Calculated properties

Task: estimate the r²SCAN+rVV10 result for tetragonal (P42/nmc) Hf₀.₂₅Zr₀.₇₅O₂ doped with 6.25 at.% Ti (cation basis) (unstressed, disorder represented by a single Zr₂₃Hf₇Ti₂O₆₄ quasirandom cell) (remark: not checked against measurements; the cell is held, and may deform if free).
Answer: mean high-frequency relative permittivity 5.09

Task: estimate the PBEsol result for tetragonal (P42/nmc) ZrO2 with Tb on 12.5% of the cation sites and compensating vacancies on 3.12% of the O sites (stress-free, one quasi-random Zr28Tb4O62 cell) (remark: not checked against measurements).
Answer: mean high-frequency relative permittivity 5.42